First-principles data

At the r²SCAN molecular dynamics level, the Si primary knock-on atom (PKA) in carborundum (P63mc) (4H polytype, on one of the polytype's inequivalent sites, bonded to 4 C, 192-atom cell at 0 K, kicked along [0.71 0.07 -0.78 1], 22° from pointing at a bonded neighbour, on a line that passes 0.7 Å from the C atom 1.8 Å ahead) (remark: not checked against measurements) shows a TDE for any surviving defect of 64.5 eV and a displacement threshold Td for generating any Frenkel pair of 64.5 eV.
According to LDA + Landauer transport, the Σ41 (540)[001] symmetric tilt grain boundary in CsCl-type RuAl (remark: the same calculation in r2SCAN missed its lab check on pure metals' clean boundaries; a lower structure may exist; may depend on the cell's size; its magnetic state is unsure) has a resistance–area product (RA) of 0.541 fΩ m², a mean electron reflectance of 42.5 % and an area-normalized Landauer conductance of 0.7847 ×10¹⁵ S/m².
At the transition-state theory on r²SCAN+rVV10 level, Mo(CO)6 adsorbed on a full inhibitor layer of bis(dimethylamino)dimethylsilane (bound by SiMe2(NMe2)2 → SiC6H17N2* + ½ H2; 2.0 per nm²) on bare molybdenum(110) (1.54 nm² cell) (remark: not checked against measurements; with estimated vibrations) shows an Arrhenius activation energy for molecular desorption (250 °C) of 0.40 eV, a log10 of the frequency factor for molecular desorption in s⁻¹ at 250 °C of 16.4, a lg(k_des/s⁻¹), molecular desorption, T = 150 °C of 11.6 and a lg(k_des/s⁻¹), molecular desorption, T = 250 °C of 12.6.
At the r²SCAN+rVV10 level, atomic H adsorbed on Si(111), with one Cl on each top Si atom (coverage 0.87 per nm²) (remark: not checked against measurements; at best metastable, as a reacted form is lower in r2SCAN+rVV10; a bond of the surface opens) shows a ΔE_ads (negative means binding) of -0.55 eV and an Ead referenced to 0.5 H2 of 1.79 eV.
According to GGA-PBEsol, a 180° wall with an (010) wall plane in the polar o-phase (Pca2_1) of HfO2 (with the tetragonal pattern reversed and the polar layers in register, which is locally Pbca, at -2% biaxial strain across the polar axis) (remark: not checked against measurements) has a polarization difference across the wall, with oxygen crossing the cation plane of 133.5 μC/cm².
At the DFT-LDA level, orthorhombic Pca2_1 ZrO2 with Y and Ge on 12.5% and 6.25% of the cation sites and compensating V_O on 3.12% of the O sites (stress-free, one quasi-random Zr26Y4Ge2O62 cell) (remark: not checked against measurements; the polar phase is strongly distorted) shows an arithmetic mean of the Voigt and Reuss bulk moduli of 198 GPa and a shear modulus G (VRH) of 82 GPa.
At the binary-encounter-Bethe (BEB) theory on Hartree-Fock orbitals with an ωB97M-V threshold level, gaseous WHF5 (name: pentafluorohydridotungsten) (remark: not checked against measurements; Hartree-Fock's electronic state may differ from DFT's) shows a total electron impact ionisation cross-section at 200 eV of 7.74 Å², a total electron impact ionisation cross-section at 500 eV of 5.24 Å² and a total electron impact ionisation cross-section at 1000 eV of 3.37 Å².
At the r2SCAN meta-GGA level, GaAs:Cd (F-43m, [Cd] = 1.4×10²¹ cm⁻³, 6.25% of the Ga sublattice) (periodic array of neutral dopants, at the undoped r2SCAN lattice, site symmetry -43m) (remark: not checked against measurements) shows a mean nearest-neighbour distance of cadmium of 2.573 Å, a magnitude of the Cd off-centring from the lattice site of 0.00 Å and a ⟨dNN⟩ of the replaced atom in the pure host of 2.454 Å.
At the RPBE level, the a fault with a vector of about [0.6 -0.7 0.5], which began as the Ir-rich antiphase boundary on (2 1 0) with displacement vector 1/2[1 -1 1] in CsCl-type IrAl (remark: not checked against measurements; it slid to another displacement vector as it relaxed) shows a γ_APB, Δμ_Al = 0 relative to elemental Al of 2.300 J/m².
At the r²SCAN+rVV10//rev-vdW-DF2 level, the reaction Ti(CH3)I3* + H* → TiI3* + CH4* on Al-terminated γ-TiAl(110) (remark: the same calculation in rev-vdW-DF2 missed its lab check; the slab's lower magnetic state isn't used) shows a reaction barrier referenced to the separately adsorbed reactants of 1.63 eV.
According to r²SCAN+rVV10, the band of the Hf-N stretch of N bonded to two C and Hf (mixed with the rock of CH3 bonded to N; one mode per cell) at the reacting site before the step O-Hf(C5H5)(NMe2)2* → O-HfH(C5H5)(NMe2)* + MeN=CH2 (earlier: HfCp(NMe2)3 binds at O-H and loses NMe2 as HNMe2) on low-cristobalite SiO2(101) (single-silanol coverage: 4.9 nm⁻²) (1.6 nm² cell) has an average bond length for the stretching mode of 2.011 Å, a Cartesian interatomic force constant along the bond of 19.5 eV/Å² and a band composition (share of the assigned motion) of 43 %.
According to rev-vdW-DF2, Ru in place of one Rh atom 4.5 Å below the stepped Rh(211) surface (remark: this method missed its lab check on pure metals) has a substitutional formation energy E_form (Ru supplied by solid ruthenium, Rh removed to solid rhodium) of 0.04 eV.
According to scalar-relativistic PBE0, an isolated Rb⁰–Rh⁰ atom pair (lowest electronic state found, head-on collision, by centre-of-mass energy) (remark: not checked against measurements) has a turning-point distance for a collision energy of 1000 eV of 0.659 Å and a turning-point distance for a collision energy of 3000 eV of 0.4689 Å.
According to HSE06 hybrid DFT, wurtzite GaN with Sc on 50% of the cation sites, with the dopants filling adjacent basal planes in turn (stress-free, Ga24Sc24N48 cell) (remark: the same calculation in r2SCAN+rVV10 missed its lab check) has an εxx^∞ (x ⊥ c) of 5.56 and an ε∞ parallel to c of 5.49.
At the r²SCAN+rVV10 level, the removal of one surface atom as Ag(g) on I-adsorbed Ag(111) (θ = 4.6 I/nm², initially adsorbate-free surface) (0.86 nm² cell) (remark: not checked against measurements; an upper bound) shows an energy cost of removal at the easiest site found, with any ligands abstracted from the surface of 3.55 eV.
According to rev-vdW-DF2//r²SCAN+rVV10, HfCl4 adsorbed on a full inhibitor layer of ethanol (bound by EtOH + OH* → C2H5O* + H2O; 5.4 per nm²), less one molecule per cell, on amorphous Al2O3 film surface with an areal OH density of 7.2/nm² (1.11 nm² cell) (remark: not checked against measurements; one patch of a glass that a learned potential made; the slab has a lower form) has a molecular adsorption energy, E(surface + molecule) − E(surface) − E(molecule) of -1.27 eV.
According to DD-PBE0 on HSE06 geometries, the point defect V_Ga in indium gallium zinc oxide (P2/m) (Ga and Zn ordered in rows, charge -2, spin 1/2, about Cs symmetry, nucleus: Ga with 5 O at 1.82 to 2.18 Å, 3.92 Å from the atom with the most spin, mean of 2 alike) (remark: this charge is never the stable one; a lower, rearranged state exists; the state is in doubt; the isotropic part lacks core polarization) has an A_iso(⁶⁹Ga) of -5.08 MHz and a Ga-69 dipolar hyperfine constant A_dip (A∥ = A_iso + 2A_dip) of 0.74 MHz.
At the scalar-relativistic r²SCAN level, an isolated Tc⁰–I⁰ atom pair (lowest electronic state found) shows a HOMO energy at 2.4 Å of -4.21 eV.
According to ωB97M-V//ωB97X-D3(BJ), gaseous VBr4⁺ (cation of: vanadium tetrabromide) has a 2S+1 (ground state) of 1.
According to PBE0-D3(BJ), gaseous ScCl3(C2H4) has a Sc-Cl bond length (central atom to ligand) of 2.285 Å, a Sc-C bond length (central atom to ligand) of 2.684 Å, an intrinsic atomic orbital (IAO) charge of the central Sc atom of 1.25 e and a q(Sc) of the central atom from Bader analysis of 1.98 e.
At the optB88-vdW//rev-vdW-DF2 level, the loss of one H atom from adsorbed CH3NC to the Ru(0001) surface, leaving CH2NC* and H* (remark: not checked against measurements) shows a ΔE_rxn (species adsorbed separately) of 0.06 eV.
According to HSE06 hybrid DFT, the B_Si-C_Si complex in β-trisilicon tetranitride (P63/m) (charge 0, spin 1/2, about C1 symmetry, nucleus: B with 4 N at 1.56 to 1.80 Å, part of the defect, 4.08 Å from the atom with the most spin) (remark: in a test radical the isotropic part was over 25% off the all-electron value) has an isotropic component of the boron-11 hyperfine interaction of -0.03 MHz and an A_dip(¹¹B) (A∥ = A_iso + 2A_dip) of 0.30 MHz.
According to B2GP-PLYP-D3(BJ)//ωB97X-D3(BJ), the gas-phase ion-pair formation e⁻ + ZrCl3(OMe) → ZrCl2(OMe)⁺ + Cl⁻ + e⁻ (remark: not checked against measurements) has a 0 K thermochemical limit for the reaction of 8.63 eV.
According to ωB97M-V without VV10//ωB97X-D3(BJ), gaseous ZnCl2(py) (name: dichloro(pyridine)zinc) (remark: not checked against measurements) has a mean static electronic polarisability of 17.2 Å^3.
According to r²SCAN+rVV10, one H2 molecule in phosphosilicate glass (P/Si molar ratio 0.125, simulated as Si32P4O74) (at one cell's bottleneck, in a ring of 9 Si, 1 P and 10 O atoms, centred 2.13 Å from the nearest atom of the undisturbed glass, closest contact H to O 2.35 Å) (remark: the glass is a bond-switching model) has a hop distance over the barrier of 3.8 Å, a greatest start-to-end displacement of an atom of the glass matrix in the activated hop of 0.1 Å, an ETS − E(shallower site) for that single hop at coarser settings of 0.22 eV and a barrier height of that single hop above the lower of its two minima, at coarser numerical settings of 0.39 eV.
At the r²SCAN+rVV10 level, AlMe2Cl adsorbed on bare monoclinic ZrO2(-111) (coverage 0.75 per nm², intact) (remark: not checked against measurements; counts from the monomer, though the vapour can be largely dimers) shows a ΔE_ads (negative means binding) of -2.84 eV.
At the ωB97M-V/SMD//B3LYP-D4 level, the third transition state in the aqueous cleavage of the Si-O bond of SiF3-OSi(OH)3 (a cluster model of SiO2) by water (helped by ethylenediamine) (3 further explicit waters, etchant at 1 mol/L, associative path; at this point: Si-O forms and H transfer) shows a Si–O(leaving group) Wiberg bond index of 0.60, an IAO atomic charge at the Si centre of 1.98 e, an IAO charge q(O) of the leaving atom of -1.02 e and a Wiberg bond order of the Si–O bond being formed of 0.07.
According to PBEsol on HSE06 geometries, the point defect Cu_Zn in zinc monoxide (charge +1, spin 1, about C1 symmetry) has a net unpaired spin on all copper atoms combined of 0.79 electrons, a net unpaired spin on all oxygen atoms combined of 1.05 electrons and a net unpaired spin on all zinc atoms combined of 0.16 electrons.
According to LAK on r²SCAN geometries, an O atom (bonded to 1 Ga and 2 Zn; 3.15 Å from the defect) at an O vacancy (charge 0; the missing O was bonded to 1 Ga and 2 Zn; nearest metals Zn at 1.4 Å, Ga at 1.5 Å, Zn at 2.2 Å, Ga at 3.2 Å and Ga at 3.5 Å) in gallium zinc oxide (amorphous, 1 Ga per 2 Zn) (remark: such values missed their lab check; a learned potential made the glass) has a ¹⁷O quadrupole coupling C_Q (eQV_zz/h) of 4.86 MHz.
At the RPBE//r²SCAN+rVV10 level, the etch step F2(g) → F (near the surface, with no covalent bond to it) + F (on 1 B) (F2 breaking its F-F bond) on monolayer h-BN (1.35 nm² cell) (remark: not checked against measurements; a spin crossing wasn't calculated) shows a barrier height ΔE‡ above the adsorbed pre-reaction complex of 0.26 eV, an energy of the transition state with respect to the infinitely separated reactants of 0.14 eV and an Ea,overall (largest value of later-state energy minus earlier-state energy) of 0.26 eV.
According to r²SCAN+rVV10, single Mo atom on freestanding pristine monolayer 1H-WSe2 (remark: this method missed its lab check) has an energy at the penetration transition state, referenced to the free atom of 0.50 eV and an E_f of the penetration transition state (μ_Mo = bulk Mo) of 6.49 eV.
According to r2SCAN meta-GGA, the (032) twin boundary in C54 TiSi2 (with a the shortest axis and c the longest) has a shortest Si-Si contact of 2.38 Å, a nearest-neighbor Si-Ti distance (shortest) of 2.51 Å and a shortest Ti-Ti contact of 2.65 Å.